First-principles data

With r²SCAN+rVV10, we obtain for Cs2ThI5Cl (I4mm, tetragonal) an electron DOS effective mass of 1.9 m_e, a Nc at 300 K of 6.8e+19 cm⁻³, a splitting between the lowest and second-lowest conduction bands of 0.05 eV, an effective hole mass of 1.2 m_e, a valence band DOS mass of 3.2 m_e and a 300 K effective density of valence-band states NV of 1.5e+20 cm⁻³.
With DFT (r2SCAN), we obtain for Ba4In2P (I4/mmm) a bare conduction-electron plasma energy Ep of 3.00 eV, a smallest principal Drude plasma energy ħω_p of 1.59 eV, a lowest plasmon excitation energy of 8.95 eV, a solar absorptance of an opaque sample of 55 %, a light transmittance τv of a 10 nm layer of 44 % and a bandwidth of hyperbolic dispersion of 0.00 eV.
With hybrid DFT (HSE06), we obtain for potassium hydroxide (P2_1/c, monoclinic) a computed smallest valence-to-conduction band separation at the same k-point of 5.62 eV and a computed electronic band gap Eg with SOC included of 5.60 eV.
Calculations on rubidium indium diselenide (C2/c, monoclinic) with r²SCAN with spin–orbit coupling yield a spin-splitting energy ΔE (VB) of 0.00 meV, a linear spin-splitting coefficient for holes of 0.00 eV Å, a conduction band spin-splitting energy of 0.00 meV and a spin-splitting strength α in the conduction band of 0.00 eV Å.
With DFT (r2SCAN), we obtain for cadmium orthogermanate (Fddd, orthorhombic) an energy offset between the first and second valence bands of 0.00 eV.
With DFT (r2SCAN), we obtain for Ba2Mg4AgSn3 (P-4m2, tetragonal) a Vzz(Ba) of 3.53 ×10²¹ V/m², an electric field gradient asymmetry η at the barium nucleus of 0.58, a magnitude of the Ba quadrupole coupling constant of 20.1 MHz, a highest pure quadrupole resonance frequency of barium of 10.6 MHz, a Vzz(Ag) of 8.76 ×10²¹ V/m² and an electric field gradient asymmetry η at the silver nucleus of 0.00.
With r²SCAN+rVV10, we obtain for KGdPo2 (R-3m, rhombohedral) a net magnetization of 0.00 μ_B/atom.
Calculations on C6H6O5S (P2_1/c, monoclinic) with r²SCAN+rVV10 yield a mean Bader basin volume V_Bader of C of 9.5 Å³, a mean Bader basin volume V_Bader of H of 4.3 Å³, a mean Bader basin volume V_Bader of O of 16.8 Å³ and a mean Bader basin volume V_Bader of S of 14.3 Å³.